Calculated properties

According to hybrid DFT (HSE06), MgAuPd2 in P4/mmm has a N(E) within ~0.2 eV of E_F of 0.267 states/eV per atom, a mean magnitude of the group velocity on the Fermi surface of 8.876 10⁵ m/s, a G_VRH of 48.64 GPa, a polycrystalline Young's modulus (Hill) of 129.9 GPa, an elastic stiffness coefficient c11 of 181.6 GPa and an elastic stiffness coefficient c12 of 86.18 GPa.
According to DFT (r2SCAN), CaYCd2 in Fm-3m has a mass density of 5.522 g/cm3, an avg. NN distance r_NN of 3.257 angstrom, a cell length a of 7.522 angstrom and a Cd-site bond length averaged over the 8 nearest neighbours of 3.257 angstrom.